{"formula": "methylated amorphous SiO₂ with 2.8 Si-CH₃/nm² and 1.4 OH/nm² (model of SiOCH)", "case": "reaction OH* + triazole → C2H2N3* + H2O (triazole = 1,2,4-triazole), A = 1.45 nm² per cell", "xc": "r2SCAN+rVV10", "remark": "one patch of a glass that a learned potential made; the slab may have a lower form", "Si-N distance of the bond formed in the reaction, in the product geometry [Å]": 1.75}
{"formula": "β-Si₃N₄(0001) with mixed NH₂ (6.0 per nm²) and NH (6.0 per nm²) termination", "case": "reaction N-H* + SiMe2(NMe2)2 → N-SiMe2(NMe2)* + HNMe2 (first ligand exchange), A = 1.50 nm² per surface cell", "xc": "r2SCAN+rVV10", "Si–N distance for the bond formed in the reaction, in the product [Å]": 1.71}
{"formula": "AlN(0001) with a mixed 3:1 NH₂:NH₃ termination, one group on every top Al atom", "case": "reaction N-H* + SiMe2(NMe2)2 → N-SiMe2(NMe2)* + HNMe2 (SiMe2(NMe2)2 = bis(dimethylamino)dimethylsilane), A = 1.00 nm² per cell", "xc": "r2SCAN+rVV10", "remark": "includes a surface proton's move; the polar slab has an unscreened field", "Si-N distance of the bond formed in the reaction, in the product geometry [Å]": 1.83}
{"formula": "(2×1) Si(100) with one fluorine atom chemisorbed on each atom of the surface dimers", "case": "etch step (*Si)2(*SiF)SiF + NH3(g) → (*Si)2(*SiF)Si(NH2) + HF(g) (NH3 replacing F), simulation cell of 1.18 nm²", "xc": "r2SCAN+rVV10", "final-state length of the newly formed Si–N bond [Å]": 1.71}